First-principles data

Al adatom on Al/Y-terminated D019 Al3Y(0001), surface reconstruction not considered | RPBE (remark: the same calculation in r2SCAN missed its lab check on pure metals' adatoms; this ideal face wouldn't be stable in equilibrium) | migration barrier 0.66 eV
cubic indium sesquioxide, Al atom occupying an In lattice site next to a N atom occupying an O lattice site, global-minimum configuration found for each charge state | DD-r2SCAN (remark: not checked against measurements) | lowest principal elastic dipole moment at charge +1 and E_F = E_v (positive sign: defect expands the lattice) -15.2 eV | second-largest principal value of the elastic dipole tensor P_ij at q = +1 with the Fermi level at the valence band edge (positive sign for expansion) -8.9 eV | most positive principal value of the elastic dipole tensor for charge state +1, Fermi level pinned at the VBM (positive for an expansive defect) -5.4 eV
amorphous Al2O3 with 7.2 OH per nm², reaction O-[C6H15Si]* + MoCl5 → O-MoCl4* + [C6H15Si]Cl at a full inhibitor layer of butyl(dimethylamino)dimethylsilane (bound by SiMe2(nBu)(NMe2) + H* → SiC6H15* + C2H7N; 2.7 per nm²), 1.11 nm² cell, gas at 10 Pa | transition-state theory on optB88-vdW//r2SCAN+rVV10 (remark: not checked against measurements; an unconfirmed saddle; one patch of a glass that a learned potential made; the separated products may be too high; the slab has a lower form; with estimated vibrations) | lg(r_net / s⁻¹) per site, competing pathways excluded, T = 250 °C -13.3 | lg(r_net / s⁻¹) per site, competing pathways excluded, T = 400 °C -10.9 | lg(r_net / s⁻¹) per site, competing pathways excluded, T = 550 °C -9.3
amorphous In-Ga-Zn-O (In:Ga:Zn = 2:2:1), 28 Ga atoms, defect-free, melt-quenched sample 2 | r²SCAN (remark: not checked against measurements; a learned potential made the glass) | average initial-state Ga 1s binding energy shift of the 21 atoms coordinated by 4 O, relative to the average over all Ga atoms 0.03 eV | average initial-state Ga 1s binding energy shift of the 7 atoms coordinated by 5 O, relative to the average over all Ga atoms -0.09 eV
gallium antimonide, Al atom occupying a Ga lattice site, neutral charge state | PBEsol (partly with r2SCAN force constants) + T-matrix (remark: not checked against measurements; the host's gap nearly or wholly closes in this functional) | resonance frequency for phonon scattering 2.4 THz
gallium zinc oxide (amorphous, 2 Ga per 1 Zn), O atom (bonded to 2 Ga and 1 Zn at 1.85 to 2.01 Å), defect-free, melt-quenched sample 2 | r2SCAN with semicore states (remark: such values missed their lab check; a learned potential made the glass) | ¹⁷O C_Q 4.85 MHz
HZO [Pc, #7], native O interstitial next to a native O interstitial, polar orthorhombic phase, Hf and Zr in alternate (001) planes, charge +1, spin 1/2, about C1 symmetry, nucleus: Zr with 7 O at 2.04 to 2.25 Å, 2.18 Å from the atom with the most spin | HSE06 (remark: this charge is never the stable one; the isotropic part lacks core polarization) | axial hyperfine parameter b of ⁹¹Zr (defined by A∥ = a + 2b) -0.71 MHz
methyl-terminated amorphous SiO₂ with residual OH (2.8 Si-CH₃ and 1.4 OH per nm²), a model of SiOCH, reaction CHO2* + H2 → HCOOH + H* at a full inhibitor layer of HCOOH (bound by HCOOH + OH* → CHO2* + H2O; 1.4 per nm²), cell footprint 1.45 nm² | optB88-vdW//r2SCAN+rVV10 (remark: r2SCAN+rVV10 missed its lab check on layers' densities and losses; one patch of a glass that a learned potential made; the slab may have a lower form) | transition-state energy relative to the adsorbed state 1.89 eV | E_TS relative to the separated reactants 1.76 eV | ΔE_r for forming the adsorbed products from the non-interacting reactants 0.67 eV | net reaction energy with reactants and products at infinite separation 1.02 eV | E_des of the gaseous product 0.36 eV
reaction COOH* → CO₂* + H* on Ru/Si-terminated CsCl-type RuSi(110) | harmonic transition-state theory on r2SCAN+rVV10//rev-vdW-DF2 (remark: the same calculation in rev-vdW-DF2 missed its lab check on barriers) | log10 of the forward rate constant in s⁻¹ at 200 °C 1.7 | log10 of the forward rate constant in s⁻¹ at 300 °C 3.7 | log10 of the forward rate constant in s⁻¹ at 400 °C 5.1 | base-10 logarithm of the per-site reverse rate constant in s⁻¹ at 300 °C and unit coverages 0.5
(2×1) phase of H-covered Si(001), reaction H* + H* → H2(g) (recombinative desorption) at facing atoms of two dimer rows (Ge-H and Ge-H), cell cross-section 2.36 nm² parallel to the surface | transition-state theory on HSE06-D3(BJ)//r2SCAN+rVV10 (remark: r2SCAN+rVV10 missed its lab check on barriers; the path was followed in a higher electronic state) | base-10 logarithm of the barrier-crossing rate constant in s⁻¹ at 400 °C -1.6 | base-10 logarithm of the barrier-crossing rate constant in s⁻¹ at 600 °C 1.9 | base-10 logarithm of the barrier-crossing rate constant in s⁻¹ at 800 °C 4.1 | base-10 logarithm of the barrier-crossing rate constant in s⁻¹ at 1000 °C 5.6
gas-phase silylation MoO2(acac)2 + SiH4 → MoO2(SiH3)(acac) + Hacac, Hacac: acetylacetone (enol), acac: acetylacetonate | transition-state theory with Eckart tunneling on ωB97M-V//ωB97X-D3(BJ) (ωB97X-V for some structures) (remark: not checked against measurements) | log10 k at 100 °C (high-pressure limit, k in cm³ molecule⁻¹ s⁻¹) -41.5 | log10 k at 200 °C (high-pressure limit, k in cm³ molecule⁻¹ s⁻¹) -35.6 | log10 k at 300 °C (high-pressure limit, k in cm³ molecule⁻¹ s⁻¹) -31.7 | log10 k at 400 °C (high-pressure limit, k in cm³ molecule⁻¹ s⁻¹) -28.9
EI fragmentation BiO + e⁻ → O⁺ + Bi + 2e⁻ in the gas phase | PBE0-D3(BJ)//ωB97X-D3(BJ) (remark: not checked against measurements) | thermochemical threshold at 0 K 17.30 eV
slab model of the tetragonal ZrO₂ (110) surface (P42/nmc, free-standing, 2 cation layers), 2 oxygen per 26 Å² of each face exchanged for 2 fluorine apiece, indices for lattice parameters 3.6, 3.6 and 5.2 Å | r2SCAN+rVV10 (remark: not checked against measurements; the film left that phase as it relaxed, and what it became depends on the search) | vertical distance from cation layer 1 to cation layer 2, counted from the surface and averaged over the upper and lower faces 2.825 angstrom
amorphous InGaZnO₄ with a low mass density of 4.75 g cm⁻³, Ga atom (neighbours O at 1.83, 1.86 and 1.89 Å; H at 1.54 Å; nearest metal Ga at 3.06 Å; 1.54 Å from the defect) at interstitial H (charge -1; as H on metal; nearest metals Ga at 1.5 Å and In at 3.3 Å) | HSE06 on r2SCAN geometries (remark: such values missed their lab check; a learned potential made the glass; usually not the lowest form at this charge) | ⁷¹Ga NMR quadrupolar coupling parameter C_Q -30.6 MHz | EFG tensor asymmetry 0.57
the reaction Al(C2H5)3Cl* → Al(C2H5)2Cl* + C2H5* on Al-terminated Al3Ta(110) | rev-vdW-DF2 (remark: this method missed its lab check; only an estimate, as no saddle converged) | E_TS − E_IS, with the adsorbed reactant as initial state 0.43 eV
TiO₂:Nd (rutile, 2 Nd_Ti + 1 V_O in 12 f.u.), lowest in energy of the arrangements tried, relaxed to σ_ij = 0, P1 space group, indexed on the ideal rutile cell with a ≤ b | LDA (remark: the same calculation in r2SCAN+rVV10 missed its lab check; the rutile cell is partly reconstructed; the rutile cell can't hold a distortion that may lower it; the cell is polar, so this may be a frozen ferroelectric's response; undoped rutile TiO2 comes out much too soft) | wavenumber of the soft transverse optical phonon polarised along a 130 cm-1 | soft-mode wavenumber along b 163 cm-1 | soft-mode frequency (E ∥ c) 356 cm-1 | soft-mode fraction of the ionic dielectric tensor component ε_ion,aa 0.13 | fraction of the b-axis ionic permittivity due to the soft mode 0.10 | relative contribution of the soft mode to the lattice dielectric constant along c 0.09
Pca2₁ HfO₂ with Si on 3.12% and Sn on 3.12% of the cation sites, 0 GPa, Hf₃₀SiSnO₆₄ quasirandom supercell, single configuration, single domain, 1-axis on the long axis, 3-axis on the polarization vector as defined from cubic fluorite | r²SCAN (remark: not checked against measurements) | C44 87 GPa | C55 66 GPa | C66 112 GPa
CN dissociation (CN* → C* + N*) on Mo(110) with atomic oxygen preadsorbed at 10.7 nm⁻², 1.12 nm² of surface per periodic cell | optB88-vdW//rev-vdW-DF2 (remark: the same calculation in rev-vdW-DF2 missed its lab check on clean surfaces' barriers; the layer rearranges into a higher form than its reference, and a lower one may exist; the layer has a lower arrangement that the search missed; the barrier may be far too high, as the path may not begin at the reactant's lowest pose; the surface itself rearranges) | activation energy of the reverse reaction from the separately adsorbed products 2.34 eV
polar o-ZrO₂ with 6.25% of the cations replaced by Ge, film orientation (111), biaxial strain -1%, one Zr₃₀Ge₂O₆₄ SQS, switching path: uniform, via tetragonal | PBEsol (remark: not checked against measurements) | activation barrier for ferroelectric switching 14.0 meV per formula unit | energy difference between the reversed and initial states at fixed dopant positions 3.4 meV per formula unit | half the switched polarization along c 47.0 μC/cm²
amorphous In-Ga-Zn-O (In:Ga:Zn = 5:1:6), Zn atom (bonded to 5 O at 1.96 to 2.40 Å), defect-free, melt-quenched sample 1 | r2SCAN with semicore states (remark: such values missed their lab check; a learned potential made the glass) | zinc-67 quadrupolar coupling C_Q -17.5 MHz
N on O's site in amorphous Ga-Zn oxide (Ga:Zn = 5:1), at an O site originally bonded to Ga at 1.84 Å, Ga at 1.92 Å, Ga at 1.96 Å, Fermi level at the conduction band minimum, against ½N2 and ½O2 | HISS (remark: a learned potential made the glass; not checked against measurements, and a related check on crystals missed; one site in one model) | formation energy in charge state +1 7.26 eV | formation energy in charge state -1 3.17 eV
Pca2_1 Hf₀.₅Zr₀.₅O₂:Y with 6.25% Y on the cation sublattice and 1.56% compensating plus 1.56% uncompensated V_O on the O sublattice, 0 GPa, one Hf₁₅Zr₁₅Y₂O₆₂ quasirandom supercell, spatially uniform +P to −P switching, tetragonal pathway | LDA (remark: the same calculation in r2SCAN+rVV10 missed its lab check; real films switch at far lower fields) | theoretical intrinsic coercivity from the steepest slope of the polarization-reversal path, forward 9.0 MV/cm | intrinsic coercive field from the maximum slope of the switching path, backward 7.4 MV/cm
wet-etch reaction in which aqueous F⁻ breaks the Si-Si bond of silicon modeled as a SiH₂(SiH₃)-SiH₃ cluster, associative pathway, 3 additional explicit waters, etchant concentration 1 mol/L | ωB97M-V/SMD//B3LYP-D4 (remark: this method missed its lab check; rough, as its top isn't a saddle) | gas-phase electronic contribution to the activation free energy at 25 °C -15.0 kJ mol⁻¹ | ΔΔG‡_solv (continuum model, 25 °C) 56.9 kJ mol⁻¹ | vibrational zero-point term in the activation Gibbs energy at T = 25 °C 3.7 kJ mol⁻¹ | thermal correction to ΔH‡ at 25 °C (ZPE not included) 0.1 kJ mol⁻¹ | activation entropy term −TΔS‡ at 25 °C 52.5 kJ mol⁻¹
β-Ga2O3 [C2/m], N on O's site, on the O site with 3 Ga neighbours at a mean 1.87 Å, net spin 1 μB at charge 0 and 0 μB at charge -1, in a metastable form at charge -1 | HISS (remark: the host also self-traps holes; such barriers missed their lab check, and real ones can be far lower) | classical hole trapping barrier from configuration-coordinate potential energy curves, defect charge -1 before capture 1.54 eV | hole capture barrier from Marcus theory (initial charge state -1) 1.33 eV